First-principles data

Within r2SCAN molecular dynamics, the recoil ejection of HCl from the surface of initially bare monoclinic HfO2(-111), then modified (added HCl: 10.7 per nm²) (kick along the outward normal to the group HCl as a whole, which has no covalent bonds to the surface and whose Cl lies 2.95 Å below the highest atom, 1.31 nm² cell at 0 K, one trajectory after a recoil of 0.4301 eV) (remark: may be off, as the trajectory didn't conserve energy well) is found to have a kinetic energy of the HCl along the normal (at 34.3 fs) of 0.40 eV, a kinetic energy of the HCl along the normal (at 70.3 fs) of 0.34 eV, a kinetic energy of the HCl along the normal (at 107.8 fs) of 0.30 eV, a kinetic energy of the HCl along the normal (at 149.8 fs) of 0.26 eV, a kinetic energy of the HCl along the normal (at 194.8 fs) of 0.22 eV and a kinetic energy of the HCl along the normal (at 241.3 fs) of 0.19 eV.